DFT results

Compound & Space group & System & Method & Calculated band gap E$_{g}$ [eV] \\
\hline
MgCdHgTe$_{3}$ (010) & Cm, No. 8 & 4.6 Å film & HSE06 & 2.7 \\
HgGa$_{2}$Se$_{2}$ & - & (010) surface slab, about 9 Å thick ({11-20} on the underlying hexagonal axes) & PBEsol & 0.8 \\